Task: estimate the r²SCAN result for an O atom (bonded to 2 In and 2 Ga; 3.01 Å from the defect) at an O vacancy holding one H (charge +1; as H on metal; the missing O was bonded to 3 Ga; nearest metals Ga at 1.9 Å, Ga at 2.3 Å, Ga at 2.7 Å, Ga at 2.9 Å and Ga at 2.9 Å) in amorphous In-Ga oxide (In:Ga = 1:2) (remark: not checked against measurements; a learned potential made the glass; without the cell's charged background, about 0.2 eV higher per unit of positive charge; with the core hole its sign may differ).
Answer: O 1s binding energy shift in the initial-state approximation, relative to the O mean in the pristine film 0.39 eV and initial-state O 1s core-level binding energy shift relative to the same atom in the defect-free structure -0.07 eV

Task: estimate the r²SCAN result for an O atom (bonded to 3 In and 1 Ga; 3.23 Å from the defect) at interstitial H (charge +1; as a hydroxyl; nearest metals Ga at 2.4 Å, In at 2.6 Å, Ga at 2.7 Å, Ga at 2.7 Å and In at 3.2 Å) in amorphous indium gallium zinc oxide with an atomic ratio of In:Ga:Zn = 3:2:1 (remark: such values missed their lab check; a learned potential made the glass).
Answer: ¹⁷O quadrupole coupling constant (C_Q) 1.02 MHz and quadrupolar asymmetry parameter η_Q 0.82

Task: estimate the ωB97X-V result for the gas-phase TS for protolytic formation of RuHCl(PF3)4 from RuH2(PF3)4 and HCl with release of H2 (on the singlet potential energy surface).
Answer: imaginary frequency magnitude 177 cm-1 and total Hirshfeld charge of the reactant 1 fragment -0.11 e

Q: What does HSE06 on r2SCAN geometries give for an O atom (bonded to 3 Ga at 1.86 to 1.93 Å) in amorphous indium gallium zinc oxide with an atomic ratio of In:Ga:Zn = 2:3:1 (quenched structure 4, no defects) (remark: such values missed their lab check; a learned potential made the glass)?
A: The ¹⁷O quadrupole coupling constant (C_Q) is 6.07 MHz.

Q: What does rev-vdW-DF2 give for the elementary step TiCl4* → TiCl3* + Cl* on the Al termination of Al3Ti(110) at 17.9 nm⁻² Ti precoverage (1.4 nm² surface supercell) (remark: this method missed its lab check on clean surfaces' barriers; the surface itself rearranges)?
A: The transition-state level on the energy profile, with the gas-phase reactant as zero is -6.62 eV and the change in apparent activation energy relative to the clean surface, both measured from the gas phase is -4.84 eV.

Task: estimate the GGA-PBEsol result for the band of the umbrella of CH3 bonded to Si (3 modes per cell) at the reacting site before the step O-SiMe3* + ZnEt2 → O-ZnEt* + SiMe3Et (earlier: SiMe3(NMe2) binds at O-H and loses NMe2 as HNMe2) on hydroxylated α-Al2O3(0001) (15.3 bridging OH/nm²) (1.4 nm² supercell) (remark: such values missed their lab check in r2SCAN+rVV10).
Answer: mean harmonic wavenumber weighted by IR intensity 1187 cm-1

Q: What does LAK on r2SCAN geometries give for an O atom (neighbours Ga at 1.82 Å (which has 4 O), Ga at 1.84 Å (5 O), Ga at 2.34 Å (4 O); 2.8 Å from the defect) at an O vacancy (charge 0; the missing O was bonded to 3 Ga; nearest metals Ga at 1.7 Å, Ga at 1.7 Å, Ga at 2.1 Å, Ga at 3.1 Å and Ga at 3.2 Å) in Ga2O3 in the amorphous phase (remark: such values missed their lab check; a learned potential made the glass; the sign means little, as η is near 1)?
A: The ¹⁷O quadrupole coupling constant (C_Q) is 4.34 MHz and the quadrupolar asymmetry parameter η_Q is 0.91.

Q: What does G0W0@ωB97X-D3(BJ)//ωB97X-D3(BJ) give for gaseous Te(SH)2 (name: bis(sulfanyl)tellurium) (remark: not checked against measurements)?
A: The binding energy of occupied level 2 counted down from the HOMO, degenerate levels counted once is 9.7 eV, the binding energy of occupied level 3 counted down from the HOMO, degenerate levels counted once is 9.9 eV, the binding energy of occupied level 4 counted down from the HOMO, degenerate levels counted once is 11.7 eV, the binding energy of occupied level 5 counted down from the HOMO, degenerate levels counted once is 12.3 eV, the binding energy of occupied level 6 counted down from the HOMO, degenerate levels counted once is 13.9 eV and the binding energy of occupied level 7 counted down from the HOMO, degenerate levels counted once is 14.7 eV.